Calculated properties

Crystal & System & Method & Remark & ⟨d(Si–O)⟩ over 3 O neighbors of the defect Si [Å] & ⟨d(N–O)⟩ over 2 O neighbors of the defect N [Å] & Total spin moment m_spin [μB] \\
\hline
bixbyite In2O3 & defect pair of substitutional N on the O site and substitutional Si on the In site, C1-symmetric defect with net charge +4 & r²SCAN & the defect has a further local mode, which wasn't calculated & 1.632 & 1.467 & 0 \\